Simulation summary

Within r2SCAN+rVV10, the band of the N-H stretch of weakly hydrogen-bonded NH bonded to three Al (2 modes per cell) at the reacting site before the step N-H* + SiMe3(NMe2) → N-SiMe3* + HNMe2 on saturated AlN(101̄0) with one Al–NH₂ bond per topmost Al and one N–H bond per topmost N (0.9 nm² surface cell) (remark: rough for a hydrogen-bonded group) is found to have a band position with Morse anharmonic correction of 3123 cm⁻¹.

Within r2SCAN+rVV10, the band of the O-H stretch of hydrogen-bonded OH bonded to two Hf (the 3rd highest in wavenumber of 3 such; one mode per cell) at the reacting site after the step (O)2HfCl2* + H2O → (O)2HfCl(OH)* + HCl (earlier: HfCl4 binds at O-H and loses Cl as HCl, then the grafted group loses Cl as HCl to another O-H) on hydroxylated (1̄11) face of monoclinic-phase HfO₂ with singly coordinated OH at 2.3 nm⁻² and bridging OH at 2.3 nm⁻² (1.3 nm² surface cell) (remark: such values missed their lab check in r2SCAN+rVV10; the product may have lower forms; rough for a hydrogen-bonded group) is found to have a band position with Morse anharmonic correction of 2816 cm⁻¹.

The band of the symmetric N-H stretch of hydrogen-bonded NH2 bonded to Si (one mode per cell) at the reacting site after the step N-H* + HfCp(NMe2)3 → N-Hf(C5H5)(NMe2)2* + HNMe2 on β-Si3N4(0001) with 6.0 NH2 and 6.0 NH per nm² (1.5 nm² cell) was studied in r2SCAN+rVV10 (remark: such values missed their lab check in r2SCAN+rVV10; the product may have lower forms; rough for a hydrogen-bonded group), where its band position with Morse anharmonic correction equals 3271 cm⁻¹.

Within r2SCAN+rVV10, the band of the O-H stretch of hydrogen-bonded OH bonded to Si (the highest in wavenumber of 3 such; one mode per cell) at the reacting site after the step O-H* + SiMe3(NMe2) → O-SiMe2(NMe2)* + CH4 on a-SiO₂ terminated by OH at an areal density of 4.1 nm⁻² (1.5 nm² surface cell) (remark: such values missed their lab check in r2SCAN+rVV10; one small patch, and a learned potential made the glass; noisy force constants; the product may have lower forms; rough for a hydrogen-bonded group) is found to have a band position with Morse anharmonic correction of 3172 cm⁻¹.